| formula | symmetry | system | theory | remark | conduction-band effective mass [m₀] |
|---|---|---|---|---|---|
| C8H12 | C2/c | at 6 GPa | r2SCAN+D3(BJ) | - | 0.98 |
| CaS3Zn2 | No. 12 | - | HSE12 | doubtful | 0.46 |
| Cs2HfNa2Se4 | No. 21 | using the Cs2Ag2HfSe4 cell parameters | DFT-PBEsol | - | 0.76 |
| CdI3Na | No. 148 | +1% (0001) biaxial strain | DFT-r2SCAN | - | 0.32 |
| ordered Si0.5Ge0.5 | No. 82 | - | MS2 | doubtful | 0.26 |
| Cu2MnS4Zr | No. 42 | - | mBEEF | - | 0.65 |
| F3GeH | No. 173 | under 8 GPa | r2SCAN+rVV10 | doubtful | 2.93 |
| hexagonal LiO | No. 194 | -4.5% (10-10) biaxial strain | DFT-HSE06 | - | 0.95 |